Calculations on an ordered monolayer of the sulfonic acid C4H10O3S (R-SO3H → RSO3* + ½ H2, R = butyl) on pristine (111) facet of Cu (3.64 molecules per nm², 1 per cell) with r²SCAN+rVV10 on rev-vdW-DF2 geometries (remark: not checked against measurements) yield a SAM formation energy per molecule vs the unfunctionalized surface and gas-phase precursor (negative if exothermic) of -1.44 eV and a work function of the bare surface of 4.95 eV.